Simulation summary

1. intermetallic YPtAuAg (F222): SG4 electronic density of states near the Fermi level (within about 0.4 eV) 0.376 states/eV per atom
2. Ca2CoPt3 (C2/m): TM electronic density of states near the Fermi level (within about 0.4 eV) 0.633 states/eV per atom, maximum local spin moment 1.647 Bohr magnetons
3. intermetallic NbAl2 (P6/mmm): SCAN electronic density of states near the Fermi level (within about 0.4 eV) 0.619 states/eV per atom
4. intermetallic CoPt (Pmma): DFT-HSE06 (remark: not the ground state) electronic density of states near the Fermi level (within about 0.4 eV) 0.338 states/eV per atom, maximum local spin moment 2.461 Bohr magnetons; vs experimental value: CoPt (CuAuI type, P4/mmm): ordered moment = 1.6 μB (for Co, ordered)
5. Hf2TiCoV4Ge4 (Amm2): SG4 electronic density of states near the Fermi level (within about 0.4 eV) 0.748 states/eV per atom
6. intermetallic Ti4NiPd (P4/mmm): BEEF-vdW electronic density of states near the Fermi level (within about 0.4 eV) 0.885 states/eV per atom
7. manganese nickel oxide MnNiO2 (Cmmm): DFT-r2SCAN (remark: doubtful) electronic density of states near the Fermi level (within about 0.4 eV) 0.421 states/eV per atom, spin polarisation of the electronic states near the Fermi level 24.80 %, maximum zone-centre phonon frequency ω_max of the modelled cell 514.9 cm-1, maximum local spin moment 4.310 Bohr magnetons
8. barium strontium gallium silicide Ba3SrGa4Si4 (P-6m2), -2.25% uniaxial strain along [0001]: DFT (LDA) electronic density of states near the Fermi level (within about 0.4 eV) 0.464 states/eV per atom, total energy per atom referenced to zero strain 3.172 meV atom⁻¹, applied uniaxial stress (σ > 0 for tension) -1.841 GPa
9. intermetallic Cu3AgIn (Cm): DFT-r2SCAN electronic density of states near the Fermi level (within about 0.4 eV) 0.271 states/eV per atom, maximum zone-centre phonon frequency ω_max of the modelled cell 197.0 cm-1, energy relative to the composition-weighted average of Ag4In and Cu4In in their I4/m forms 52.25 meV atom⁻¹
10. intermetallic La3TlZn2 (P-3m1): DFT-PBEsol electronic density of states near the Fermi level (within about 0.4 eV) 0.962 states/eV per atom
11. intermetallic CaMg (Cmmm): DFT-PBEsol electronic density of states near the Fermi level (within about 0.4 eV) 0.836 states/eV per atom, GH 16.06 GPa, E_Hill 40.11 GPa, maximum zone-centre phonon frequency ω_max of the modelled cell 206.4 cm-1, Poisson's ratio (Voigt–Reuss–Hill average) 0.249, longitudinal wave speed cL in a polycrystal 5.215 km/s
12. iron mononitride (I4/mmm): DFT-HSE06 electronic density of states near the Fermi level (within about 0.4 eV) 0.211 states/eV per atom, maximum local spin moment 4.018 Bohr magnetons
13. intermetallic Ni3Cu2Ga (P2/m): DFT (LDA) electronic density of states near the Fermi level (within about 0.4 eV) 0.721 states/eV per atom
14. calcium cobalt germanide CaCo2Ge2 (Fmmm): DFT-PBEsol (remark: doubtful: it relaxed to a cell whose proportions differ from the given one's by over 8%) electronic density of states near the Fermi level (within about 0.4 eV) 0.554 states/eV per atom, maximum zone-centre phonon frequency ω_max of the modelled cell 307.9 cm-1
15. zirconium vanadium boride ZrVB4 (P6/mmm), 2 + 2 superlattice: PBEsol+SOC electronic density of states near the Fermi level (within about 0.4 eV) 0.270 states/eV per atom
16. TaNb3P3N (Cm): DFT-PBEsol electronic density of states near the Fermi level (within about 0.4 eV) 0.217 states/eV per atom, maximum zone-centre phonon frequency ω_max of the modelled cell 456.2 cm-1, energy relative to the composition-weighted average of TaNb3P4 and TaNb3N4 in their Cm forms 153.6 meV atom⁻¹